Simulation summary

Crystal  System  Method  Remark  κ_lat perpendicular to c at 300 K [W/(m K)]  c-axis lattice thermal conductivity κL at 300 K [W/(m K)]
4H-CSi  B interstitial, 4H structure, charge state +3, electron-phonon scattering not included, defect density 1e20 cm^-3  HSE06 (partly with r²SCAN force constants) + T-matrix and Boltzmann transport  the same calculation in r2SCAN missed its lab check on dopants that give free carriers; the defect's scattering is probably a little low; from a small supercell, whose images affect the defect strongly  356  303